Calculated properties

formula & space group & case & method & electronic DOS in a window of about ±0.4 eV centered on the Fermi energy [states/eV per atom] \\
\hline
hexagonal Zr$_6$IrSn$_2$ & P$\bar{6}$2m, No. 189 & point defect $\mathrm{Bi_{Sn}}$, 1-in-6 replacement & DFT-PBEsol & 0.973 \\
orthorhombic MgLa$_2$Pt$_3$Sn$_4$ & C222, No. 21 & - & r2SCAN+SOC & 0.376 \\
monoclinic Pd$_3$Cu$_2$In & C2/m, No. 12 & - & HSEsol & 0.213 \\
monoclinic Mg$_3$Zn$_8$Al & Cm, No. 8 & - & r2SCAN+D3(BJ) & 0.257 \\